[HSE06-D3(BJ)//r2SCAN+rVV10] α-AlF3(01-12) at its fivefold site, reaction Al* + 3 F* + 3 HNMe2(g) → Al vacancy + Al(NMe2)3(g) + 3 HF(g) at a top Al atom (originally bonded to 5 F), 1.92 nm² cell (remark: r2SCAN+rVV10 missed its lab check on which materials etch): overall reaction energy per atom removed = 8.21 eV
[rev-vdW-DF2//r2SCAN+rVV10] clean bixbyite In₂O₃(111), reaction In* + 3 Hdmae(g) → In vacancy holding 3 H + In(dmae)3(g) (dmae = 2-dimethylaminoethoxide) at a top In atom (originally bonded to 5 O), surface area of 1.78 nm² per cell (remark: r2SCAN+rVV10 missed its lab check on which materials etch; the last uptake includes an O atom's return to its site): overall reaction energy per atom removed = -0.23 eV
[ωB97M-V//r2SCAN+rVV10] HfF4(100), reaction Hf* + 4 F* + 2 HCl(g) → Hf vacancy + HfF2Cl2(g) + 2 HF(g) at a top Hf atom (originally bonded to 6 F), 1.52 nm² cell (remark: r2SCAN+rVV10 missed its lab check on which materials etch): overall reaction energy per atom removed = 4.05 eV
[RPBE//r2SCAN+rVV10] chlorinated (1̄11) facet of m-HfO₂ carrying 9.2 Cl per square nanometre, reaction Hf* + 4 Cl* + 3 HNMe2(g) → Hf vacancy + HfCl(NMe2)3(g) + 3 HCl(g) at a top Hf atom (originally bonded to 4 O and 3 Cl), surface area of 1.31 nm² per cell (remark: r2SCAN+rVV10 missed its lab check on which materials etch; includes the strain of a crowded layer; may include a rearrangement of the surface): overall reaction energy per atom removed = 0.50 eV
[RPBE//r2SCAN+rVV10] (011̄2) GaF₃ at the fivefold site, reaction Ga* + 3 F* + 2 SiCl4(g) → Ga vacancy + GaFCl2(g) + 2 SiFCl3(g) at a top Ga atom (originally bonded to 5 F), surface area of 2.01 nm² per cell (remark: r2SCAN+rVV10 missed its lab check on which materials etch): overall reaction energy per atom removed = 0.60 eV
[ωB97M-V//r2SCAN+rVV10] fluorinated ZnO(101̄0) in the wurtzite structure, 11.9×10¹⁴ F/cm², reaction Zn* + 2 F* + 2 CF3COOH(g) → Zn vacancy + Zn(CF3COO)2(g) + 2 HF(g) at a top Zn atom (originally bonded to 4 F and 1 O), surface area of 1.34 nm² per cell (remark: r2SCAN+rVV10 missed its lab check on which materials etch; the surface is metastable, as it has a lower form): overall reaction energy per atom removed = 2.20 eV
[HSE06-D3(BJ)//r2SCAN+rVV10] a-Al₂O₃ surface, F surface density 7.2 nm⁻², reaction Al* + 3 F* + 2 SiBr4(g) → Al vacancy + AlFBr2(g) + 2 SiFBr3(g) at a top Al atom (originally bonded to 2 O and 2 F), surface area of 1.11 nm² per cell (remark: r2SCAN+rVV10 missed its lab check on which materials etch; one patch of a glass that a learned potential made; the surface is metastable, as it has a lower form): overall reaction energy per atom removed = 2.67 eV
[ωB97M-V//r2SCAN+rVV10] ZrF₄ bulk phase in C2/c, etch reaction ZrF4(s) + CH4(g) → ZrF3(CH3)(g) + HF(g) (remark: only r2SCAN+rVV10 has a lab check's verdict): overall reaction energy per atom removed = 4.95 eV
[r2SCAN+rVV10] NiCl₂(101̄4) surface, reaction Ni* + 2 Cl* + 2 CO(g) → Ni vacancy + NiCl2(CO)2(g) at a top Ni atom (originally bonded to 5 Cl), surface area of 1.44 nm² per cell (remark: not checked against measurements): overall reaction energy per atom removed = 1.39 eV